Simulation summary

- amorphous gallium zinc oxide with an atomic Ga:Zn ratio of 1:1, Zn atom (bonded to 3 O and 1 H; to 4 O without the defect; 1.78 Å from the defect) at an O vacancy holding one H (charge +1; as H on metal; the missing O was bonded to 2 Ga and 1 Zn; nearest metals Zn at 1.9 Å, Ga at 2.0 Å, Ga at 3.1 Å, Zn at 3.3 Å and Zn at 3.5 Å): DFT (r2SCAN) (remark: such values missed their lab check; a learned potential made the glass) QCC C_Q for Zn-67 16.9 MHz, EFG asymmetry parameter η 0.87
- amorphous mixed oxide of indium, gallium and zinc in the atomic proportions 3:2:1, Zn atom (bonded to 4 O at 1.90 to 2.05 Å), defect-free, quenched sample 7: LAK on r2SCAN geometries (remark: such values missed their lab check; a learned potential made the glass) QCC C_Q for Zn-67 -21.3 MHz
- amorphous gallium zinc oxide with an atomic Ga:Zn ratio of 1:5, Zn atom (bonded to 4 O at 1.93 to 2.12 Å) (the higher in coupling of 2 such), defect-free, quenched sample 5: r2SCAN with semicore states (remark: such values missed their lab check; a learned potential made the glass) QCC C_Q for Zn-67 29.7 MHz
- amorphous indium zinc oxide with an atomic In:Zn ratio of 1:2, Zn atom (neighbours O at 1.92, 1.97, 2.20 and 2.48 Å; H at 1.66 Å; nearest metal Zn at 2.75 Å; 1.66 Å from the defect) at an O vacancy holding one H (charge +1; as H on metal; the missing O was bonded to 5 Zn; nearest metals Zn at 1.9 Å, Zn at 2.0 Å, Zn at 2.1 Å, Zn at 2.4 Å and Zn at 2.5 Å): LAK on r2SCAN geometries (remark: such values missed their lab check; a learned potential made the glass) QCC C_Q for Zn-67 29.6 MHz, EFG asymmetry parameter η 0.43
- amorphous mixed oxide of indium, gallium and zinc in the atomic proportions 2:1:3, Zn atom (bonded to 3 O; 3.27 Å from the defect) at interstitial H (charge +1; as a hydroxyl; nearest metals Ga at 2.4 Å, Zn at 2.6 Å, Zn at 2.7 Å, In at 2.7 Å and Ga at 3.0 Å): HSE06 on r2SCAN geometries (remark: such values missed their lab check; a learned potential made the glass; the sign means little, as η is near 1) QCC C_Q for Zn-67 -48.3 MHz
- amorphous indium zinc oxide with an atomic In:Zn ratio of 1:1, Zn atom (bonded to 4 O at 1.94 to 2.03 Å), defect-free, quenched sample 6: LAK on r2SCAN geometries (remark: such values missed their lab check; a learned potential made the glass) QCC C_Q for Zn-67 13.7 MHz
- amorphous indium zinc oxide with an atomic In:Zn ratio of 1:3, Zn atom (bonded to 4 O; 3.97 Å from the defect) at interstitial H (charge -1; as H on metal; nearest metals Zn at 1.6 Å, Zn at 1.7 Å, Zn at 2.7 Å, In at 2.9 Å and Zn at 3.2 Å): HSE06 on r2SCAN geometries (remark: such values missed their lab check; a learned potential made the glass; usually not the lowest form at this charge; includes a lasting rearrangement of the glass) QCC C_Q for Zn-67 15.2 MHz
- amorphous Ga-Zn oxide (Ga:Zn = 1:2), Zn atom (bonded to 4 O; 3.68 Å from the defect) at an O vacancy (charge 0; the missing O was bonded to 2 Ga and 1 Zn; nearest metals Zn at 1.5 Å, Ga at 1.9 Å, Ga at 2.4 Å, Ga at 2.9 Å and Zn at 3.2 Å): DFT (r2SCAN) (remark: such values missed their lab check; a learned potential made the glass; includes a lasting rearrangement of the glass) QCC C_Q for Zn-67 33.4 MHz, EFG asymmetry parameter η 0.70
- amorphous mixed oxide of indium, gallium and zinc in the atomic proportions 4:1:1, Zn atom (bonded to 4 O at 1.97 to 2.06 Å), defect-free, quenched sample 6: r2SCAN with semicore states (remark: such values missed their lab check; a learned potential made the glass) QCC C_Q for Zn-67 17.6 MHz
- amorphous indium zinc oxide with an atomic In:Zn ratio of 2:1, Zn atom (bonded to 4 O; 3.93 Å from the defect) at an O vacancy holding two H (charge +2; as one H on metal and a hydroxyl; the missing O was bonded to 1 In and 2 Zn; nearest metals Zn at 1.7 Å, In at 2.1 Å, Zn at 2.5 Å, In at 3.4 Å and In at 3.5 Å): DFT (r2SCAN) (remark: such values missed their lab check; a learned potential made the glass; the sign means little, as η is near 1) QCC C_Q for Zn-67 -12.3 MHz, EFG asymmetry parameter η 0.95
- amorphous In-Zn oxide (In:Zn = 1:5), Zn atom (bonded to 4 O; 3.29 Å from the defect) at an O vacancy (charge +2; the missing O was bonded to 4 Zn; nearest metals Zn at 1.7 Å, Zn at 2.4 Å, Zn at 2.7 Å, Zn at 2.9 Å and In at 3.1 Å): LAK on r2SCAN geometries (remark: such values missed their lab check; a learned potential made the glass; includes a lasting rearrangement of the glass) QCC C_Q for Zn-67 21.0 MHz
- amorphous InGaZnO₄, Zn atom (bonded to 4 O; 3.90 Å from the defect) (the higher in coupling of 2 such) at an O vacancy holding one H (charge -1; as H on metal; the missing O was bonded to 2 In, 1 Ga and 1 Zn; nearest metals In at 1.8 Å, Zn at 1.9 Å, Ga at 2.3 Å, In at 2.6 Å and Zn at 3.0 Å): HSE06 on r2SCAN geometries (remark: such values missed their lab check; a learned potential made the glass; it may ionize in a larger cell; metals trap two of the electrons, and in HSE06 such forms are almost never as stable as charge +1) QCC C_Q for Zn-67 23.3 MHz
- amorphous mixed oxide of indium, gallium and zinc in the atomic proportions 1:1:4, Zn atom (bonded to 4 O; 3.68 Å from the defect) at interstitial H (charge -1; as H on metal; nearest metals Zn at 1.6 Å, Zn at 1.8 Å, Zn at 2.7 Å, Zn at 3.0 Å and Ga at 3.1 Å): HSE06 on r2SCAN geometries (remark: such values missed their lab check; a learned potential made the glass; usually not the lowest form at this charge; the sign means little, as η is near 1) QCC C_Q for Zn-67 19.2 MHz
- amorphous mixed oxide of indium, gallium and zinc in the atomic proportions 1:3:6, Zn atom (bonded to 4 O; 2.52 Å from the defect) at interstitial H (charge +1; as a hydroxyl; nearest metals Zn at 2.5 Å, Ga at 2.7 Å, In at 2.8 Å, Zn at 3.0 Å and Zn at 3.1 Å): DFT (r2SCAN) (remark: such values missed their lab check; a learned potential made the glass) QCC C_Q for Zn-67 -22.7 MHz, EFG asymmetry parameter η 0.67
- amorphous Ga-Zn oxide (Ga:Zn = 2:1), Zn atom (bonded to 4 O at 1.89 to 1.99 Å), defect-free, quenched sample 4: LAK on r2SCAN geometries (remark: such values missed their lab check; a learned potential made the glass) QCC C_Q for Zn-67 19.2 MHz
- amorphous mixed oxide of indium, gallium and zinc in the atomic proportions 1:2:1, Zn atom (with a share of the trapped electrons; neighbours O at 2.02, 2.06 and 2.14 Å; nearest metal In at 2.59 Å; 3.03 Å from the defect) at an O vacancy holding one H (charge -1; as H on metal; the missing O was bonded to 1 In, 1 Ga and 1 Zn; nearest metals Ga at 1.8 Å, Zn at 2.1 Å, In at 2.6 Å, Zn at 3.0 Å and Ga at 3.2 Å): LAK on r2SCAN geometries (remark: such values missed their lab check; a learned potential made the glass; it may ionize in a larger cell; metals trap two of the electrons, and in HSE06 such forms are almost never as stable as charge +1) QCC C_Q for Zn-67 -16.6 MHz, EFG asymmetry parameter η 0.79